Calculations on tetragonal Ag1 Al2 Cu5 (space group P4/mmm, #123) with DFT-HSE06 yield a computed band gap of 0.00 eV.

With DFT-r2SCAN, we obtain for monoclinic Li1 S4 Zr2 (space group P2/m, #10) (with the lattice vectors of Zr2InS4) a computed band gap of 0.00 eV.

With DFT-r2SCAN, we obtain for monoclinic I4 K1 Na1 Tl2 (space group P2/m, #10) (ε_[100] = -1.5%, uniaxial) a computed band gap of 3.28 eV.

With HISS, we obtain for tetragonal Al1 In1 N4 Sc2 (space group P4mm, #99) a computed band gap of 1.80 eV.

Calculations on tetragonal Co2 Cu2 Ni1 Pt1 (space group P4/mmm, #123) (-0.5% isotropic strain within the (001) plane) with PBEsol+DMFT yield a computed band gap of 0.00 eV.

Calculations on zinc-blende CdS (space group F-43m) (+2.4% uniaxial strain along [111]) with TASK yield a computed band gap of 2.53 eV. In experiments on unstrained CdS (zincblende, F-43m), the band gap is 2.4 eV (300 K, direct).

Calculations on LaAgMo2O8 (space group I-4) (at 20 GPa) with DFT-HSE06 yield a computed band gap of 3.18 eV.

With MS2, we obtain for trigonal F6 Li1 Ru1 (space group P312, #149) (-1.2% isotropic strain within the (0001) plane) a computed band gap of 1.66 eV.

With MS2, we obtain for orthorhombic Hg4 Mg1 S1 Te4 (space group Imm2, #44) a computed band gap of 0.00 eV.

Calculations on orthorhombic Fe3 Ni2 Ta1 (space group Fmm2, #42) with BEEF-vdW yield a computed band gap of 0.00 eV.

Calculations on tetragonal Ge2 Ir1 La1 Pt1 (space group I-4m2, #119) with N12 yield a computed band gap of 0.00 eV.

With DFT-r2SCAN, we obtain for trigonal Be5 Mg1 S4 Te2 (space group P3m1, #156) a computed band gap of 1.92 eV.

Calculations on monoclinic Pt1 S2 Se1 Sn1 (space group C2/m, #12) (-2.25% isotropic strain within the (010) plane) with LDA (VWN) (remark: doubtful: the step to a band edge, which was taken from another method's bands, may not hold here) yield a computed band gap of 0.90 eV.

With HISS, we obtain for triclinic Al1 F4 Hg2 In1 (space group P1, #1) a computed band gap of 0.34 eV.

Calculations on tetragonal Co2 Mg1 Sc1 Y1 (space group I-4m2, #119) with DFT-PBEsol yield a computed band gap of 0.00 eV.

With AM05, we obtain for tetragonal Hg4 Se5 Sn1 (space group I-4, #82) (with the lattice vectors of SnCd4Se5) a computed band gap of 0.62 eV.

Calculations on Pb3Si2Ge (space group Cm) with DFT-HSE06 yield a computed band gap of 0.00 eV.

Calculations on cubic Al2 Ca1 O4 (space group Fd-3m, #227) with DD-r2SCANH+SOC yield a computed band gap of 7.73 eV.

With revTPSS, we obtain for Be3Hg2ZnSe6 (space group P3m1) a computed band gap of 0.17 eV.

Calculations on monoclinic Mg3 S2 Se1 Te3 Zn3 (space group Cm, #8) (ε_[010] = +1%, uniaxial) with GAM yield a computed band gap of 1.45 eV.

With DFT-r2SCAN, we obtain for tetragonal C1 Ge2 Si3 (space group I-4m2, #119) (ε_[110] = -3.6%, uniaxial) a computed band gap of 0.00 eV.

Calculations on orthorhombic Al1 W1 (space group Pmma, #51) with HISS yield a computed band gap of 0.00 eV.

With DFT (LDA), we obtain for Zn3Ga2Se6 (space group R3) (+2% uniaxial strain along [0001], other dimensions held) a computed band gap of 1.06 eV.

With MVS, we obtain for triclinic S1 Se1 (space group P1, #1) (-1.5% isotropic strain within the (010) plane) a computed band gap of 2.22 eV.